Computed values

a-In–Ga–Zn–O with cation ratio In:Ga:Zn = 1:2:1, O atom (bonded to 1 Ga and 3 Zn; 2.86 Å from the defect) at an O vacancy (charge +2; the missing O was bonded to 1 In, 1 Ga and 1 Zn; nearest metals Zn at 2.1 Å, Ga at 2.7 Å, In at 2.9 Å, Zn at 3.4 Å and Ga at 3.5 Å) | r²SCAN (remark: not checked against measurements; a learned potential made the glass; includes a lasting rearrangement of the glass; without the cell's charged background, about 0.2 eV higher per unit of positive charge; with the core hole its sign may differ) | initial-state O 1s binding-energy shift (relative to its element's mean in the defect-free film): 0.90 eV | initial-state O 1s binding-energy shift (relative to the same atom without the defect): 0.44 eV
amorphous InGaZnO4 cooled from the melt at 270 K/ps, O atom (bonded to 1 Ga and 2 Zn; 3.60 Å from the defect) at an O vacancy (charge +2; the missing O was bonded to 1 In, 1 Ga and 2 Zn; nearest metals Ga at 2.2 Å, In at 2.4 Å, Zn at 2.7 Å, Zn at 2.9 Å and Ga at 3.3 Å) | r²SCAN (remark: not checked against measurements; a learned potential made the glass; without the cell's charged background, about 0.2 eV higher per unit of positive charge; with the core hole its sign may differ) | initial-state O 1s binding-energy shift (relative to its element's mean in the defect-free film): -0.04 eV | initial-state O 1s binding-energy shift (relative to the same atom without the defect): -0.26 eV
amorphous Ga2O3, O atom (bonded to 3 Ga; to 4 Ga without the defect; 2.69 Å from the defect) at an O vacancy (charge +2; the missing O was bonded to 4 Ga; nearest metals Ga at 1.9 Å, Ga at 2.1 Å, Ga at 2.4 Å, Ga at 2.6 Å and Ga at 3.1 Å) | r²SCAN (remark: not checked against measurements; a learned potential made the glass; without the cell's charged background, about 0.2 eV higher per unit of positive charge; with the core hole its sign may differ) | initial-state O 1s binding-energy shift (relative to its element's mean in the defect-free film): -0.10 eV | initial-state O 1s binding-energy shift (relative to the same atom without the defect): -0.13 eV
amorphous In-Ga-Zn oxide (In:Ga:Zn = 10:1:1), O atom (bonded to 4 In; 3.51 Å from the defect) at an O vacancy holding one H (charge +1; as H on metal; the missing O was bonded to 4 In; nearest metals In at 2.2 Å, In at 2.2 Å, In at 2.3 Å, In at 2.3 Å and In at 3.4 Å) | r²SCAN (remark: not checked against measurements; a learned potential made the glass; without the cell's charged background, about 0.2 eV higher per unit of positive charge; with the core hole its sign may differ) | initial-state O 1s binding-energy shift (relative to its element's mean in the defect-free film): 0.15 eV | initial-state O 1s binding-energy shift (relative to the same atom without the defect): 0.11 eV
a-In–Ga–Zn–O with cation ratio In:Ga:Zn = 2:3:1, O atom (bonded to 2 In and 1 Ga; 3.86 Å from the defect) at interstitial H (charge +1; as a hydroxyl; nearest metals Ga at 2.4 Å, In at 2.6 Å, In at 2.9 Å, Zn at 3.0 Å and Ga at 3.1 Å) | r²SCAN (remark: not checked against measurements; a learned potential made the glass; includes a lasting rearrangement of the glass; without the cell's charged background, about 0.2 eV higher per unit of positive charge; with the core hole its sign may differ) | initial-state O 1s binding-energy shift (relative to its element's mean in the defect-free film): -0.37 eV | initial-state O 1s binding-energy shift (relative to the same atom without the defect): 0.04 eV
a-In–Ga–Zn–O with cation ratio In:Ga:Zn = 3:1:1, O atom (bonded to 3 In and 1 Zn; 2.91 Å from the defect) at an O vacancy (charge 0; the missing O was bonded to 4 In; nearest metals In at 1.9 Å, In at 2.0 Å, In at 2.6 Å, In at 2.6 Å and In at 3.6 Å) | r²SCAN (remark: not checked against measurements; a learned potential made the glass; with the core hole its sign may differ) | initial-state O 1s binding-energy shift (relative to its element's mean in the defect-free film): 0.12 eV | initial-state O 1s binding-energy shift (relative to the same atom without the defect): 0.18 eV
amorphous In-Zn oxide (In:Zn = 1:5), O atom (bonded to 1 In and 3 Zn; 2.89 Å from the defect) (the higher in shift of 2 such) at an O vacancy holding one H (charge +1; as H on metal; the missing O was bonded to 1 In and 4 Zn; nearest metals Zn at 1.8 Å, Zn at 2.2 Å, In at 2.2 Å, Zn at 2.6 Å and Zn at 2.7 Å) | r²SCAN (remark: not checked against measurements; a learned potential made the glass; without the cell's charged background, about 0.2 eV higher per unit of positive charge; with the core hole its sign may differ) | initial-state O 1s binding-energy shift (relative to its element's mean in the defect-free film): 0.30 eV | initial-state O 1s binding-energy shift (relative to the same atom without the defect): 0.01 eV
a-In–Ga–Zn–O with cation ratio In:Ga:Zn = 1:3:2, O atom (bonded to 1 Ga and 2 Zn; 3.77 Å from the defect) at an O vacancy holding two H (charge +2; as one H on metal and a hydroxyl; the missing O was bonded to 2 Ga and 1 Zn; nearest metals Ga at 1.9 Å, Ga at 2.0 Å, Zn at 2.9 Å, Ga at 3.3 Å and Ga at 3.3 Å) | r²SCAN (remark: not checked against measurements; a learned potential made the glass; without the cell's charged background, about 0.2 eV higher per unit of positive charge; with the core hole its sign may differ) | initial-state O 1s binding-energy shift (relative to its element's mean in the defect-free film): -0.29 eV | initial-state O 1s binding-energy shift (relative to the same atom without the defect): -0.06 eV